Simulation summary

| Compound | Symmetry | Case | Method | Density of states within about 0.2 eV of the Fermi energy [states/eV per atom] |
|---|---|---|---|---|
| HfNi7As2(100) slab | I4/mmm, no. 139 | 7.4 Å film | r2SCAN+SOC | 0.737 |
| NbPt3Al2(110) slab | P4/mmm, no. 123 | 8.0 Å film | DFT (PBEsol) | 0.599 |